Simulation summary

* RbZnP3O9 (R32): HSE theoretical band-gap energy 6.92 eV
* La3Ga5ZrO14 (P321): HSE theoretical band-gap energy 5.59 eV
* cubic Pb$_2$CrTaO$_6$ (Fm$\bar{3}$m): HSE theoretical band-gap energy 3.65 eV
* tetragonal ordered TiTa$_{0.5}$Nb$_{2.5}$ (I4/mmm): r²SCAN theoretical band-gap energy 0.00 eV
* Sr2Ag7Sn (P-4m2): r²SCAN theoretical band-gap energy 0.00 eV
* Sr2PdGa3 (Pmm2): r²SCAN theoretical band-gap energy 0.00 eV
* cubic HfSnF$_6$ (Fm$\bar{3}$m): HSE theoretical band-gap energy 5.76 eV
* Rb2N2Te (C2/c): HSE theoretical band-gap energy 2.62 eV
* monoclinic C$_9$H$_{10}$O$_4$ (P2$_1$): HSE theoretical band-gap energy 4.76 eV
* Sr3Cu2O7 (I4/mmm): HSE theoretical band-gap energy 0.00 eV
* trigonal YScIrO$_6$ (P$\bar{3}$1c): HSE theoretical band-gap energy 1.73 eV
* rhombohedral Nb$_2$Fe$_3$Co (R$\bar{3}$m): r²SCAN theoretical band-gap energy 0.00 eV